FeSi-type RuSi (space group P213), Ir substituting for Ru, 25% Ir; DFT-r2SCAN; a: 4.723 Å; mean distance between the dopant and its 13 nearest neighbours: 2.706 Å; ΔV$_{atom}$/V$_{atom}$: 1.186 %